DFT (r2SCAN) gives rhodium phosphide (RhP3) (space group #204) (remark: without LO-TO splitting) a top optical phonon of 477 cm-1.
r²SCAN+rVV10 predicts that CsYSe4 (space group P4/nbm) (at 300 K) has a frequency below which heat is carried (50%) of 34 cm-1 and a frequency below which heat is carried (90%) of 94 cm-1.